DFT results

Q: What does HSE06 ΔSCF on r2SCAN+rVV10 geometries give for a C atom (in C6H16NSi; bonded to 2 H, N and C; one of 2 alike) of the adsorbed product of the step O-H* + SiMe3(NEt2) → O-SiMe2(NEt2)* + CH4 on low-cristobalite SiO₂ (101) facet terminated by single silanols at 4.9/nm² (coverage 0.61 per nm²) (remark: not checked against measurements; the product may have lower forms)?
A: The core-level C 1s binding-energy shift (relative to C bonded to 2 H, N and C in gaseous SiMe3(NEt2)) is 0.05 eV.